Calculated properties

With r2SCAN, we obtain for Zr6NO2 in No. 58 a volume of 16.0 Å³/atom.
Calculations on TiPdZn2 in F-43m with r2SCAN+SOC yield a density of states within about 0.4 eV of the Fermi level of 0.459 states/eV per atom.
Calculations on a neutral Ag vacancy in TiAgAl2 in No. 119 (36-atom cell) with r2SCAN yield a mean outward shift of the defect site's first shell of neighbours of -0.013 Å and a largest shift of a host atom of 0.138 Å.
With MACE-MPA-0 (machine-learned potential), we obtain for the (101) surface plane of La2Sc4Ge3O2 in No. 139 (8.4 Å film) a surface energy of 1.08 J/m2.
Calculations on the (001) surface plane of KICl2 in No. 15 (17.3 Å film) with r2SCAN+D3(BJ)-ATM+SOC yield an electron affinity of 4.01 eV.
With PBEsol, we obtain for ordered In0.5Al0.5Se in No. 160 a bulk modulus of 51 GPa.
With HSE06, we obtain for Pb-site Be in rock-salt PbSe in No. 225 (1 in 16) (remark: doubtful: it includes the strain energy of another functional's geometry) a substitution energy of 0.31 eV.
With PET-OMat-S (machine-learned potential), we obtain for Y4RuPt3 in No. 123 a volume of 21.0 Å³/atom.